Computed values

DFT-r2SCAN predicts that the point defect Si(Al) in Ni2Al3 [P-3m1] (lowest-energy inequivalent site) (remark: not checked against measurements) has a defect formation energy of dissolved Si, chemical potentials fixed by bulk Si and bulk Al of 0.08 eV.

optB86b-vdW on r²SCAN geometries gives Cd on Si's site in CoSi2 [Fm-3m] (remark: not checked against measurements) a defect formation energy of dissolved Cd, chemical potentials fixed by bulk Cd and bulk Si of 2.42 eV.

RPBE on r²SCAN geometries predicts that an extra Pd atom in amorphous Ru50Ti50 (relaxed from the largest voids, mean over sites) (remark: not checked against measurements; a learned potential made the glass) has an E_sol vs. bulk Pd of -0.22 eV and a transition-state solution energy for the easiest hop, relative to bulk palladium of 0.90 eV.

RPBE on r²SCAN geometries predicts that the point defect Cd(Al) in OsAl [Pm-3m] (remark: not checked against measurements) has a defect formation energy of dissolved Cd, chemical potentials fixed by bulk Cd and bulk Al of 3.39 eV.

RPBE on r²SCAN geometries gives the point defect Au(C) in HfC [Fm-3m] (rich limits from the elemental reference phases or the onset of spontaneous vacancy formation, neglecting secondary compound phases) (remark: not checked against measurements) a solution energy of Au under Hf-rich conditions, relative to bulk Au of 3.18 eV and a solution energy of Au under C-rich conditions, relative to bulk Au of 4.30 eV.

optB86b-vdW on r²SCAN geometries gives the point defect Os(Al) in CuAl2 [I4/mcm] (remark: not checked against measurements) a defect formation energy of dissolved Os, chemical potentials fixed by bulk Os and bulk Al of 0.84 eV.

PBEsol on r²SCAN geometries predicts that interstitial Pt in WC [P-6m2] (remark: not checked against measurements; it pushes an atom of C off its site) has an E_sol(Pt) vs. bulk Pt of 11.66 eV.

optB86b-vdW on r²SCAN geometries predicts that the point defect Bi(C) in ZrC [Fm-3m] (rich limits from the elemental reference phases or the onset of spontaneous vacancy formation, neglecting secondary compound phases) (remark: not checked against measurements) has a solution energy of Bi under Zr-rich conditions, relative to bulk Bi of 5.49 eV and a solution energy of Bi under C-rich conditions, relative to bulk Bi of 6.68 eV.

DFT-r2SCAN gives interstitial Ge in MoP [P-6m2] (remark: not checked against measurements; it pushes an atom of P off its site) an E_sol(Ge) vs. bulk Ge of 5.96 eV.

RPBE on r²SCAN geometries gives the point defect Be(Si) in TiSi [Pnma] (remark: not checked against measurements) a defect formation energy of dissolved Be, chemical potentials fixed by bulk Be and bulk Si of 0.69 eV.

DFT-r2SCAN predicts that the point defect Ta(Al) in Ru2Al3 [I4/mmm] (most stable of the symmetry-inequivalent sites, chemical-potential limits from the pure elements or the onset of spontaneous vacancies, other compounds neglected) (remark: not checked against measurements) has a solution energy of Ta under Ru-rich conditions, relative to bulk Ta of -1.49 eV and a solution energy of Ta under Al-rich conditions, relative to bulk Ta of -0.22 eV.

PBE0-D3(BJ) on r²SCAN+rVV10 geometries gives one Ar atom in amorphous GeO2 (at one cell's lowest site, centred 3.38 Å from the nearest atom of the undisturbed glass, closest contact Ar to O 3.39 Å) (remark: not checked against measurements; a learned potential made the glass) a ΔE_sol (free gas → dissolved state, negative if exothermic) of -0.22 eV.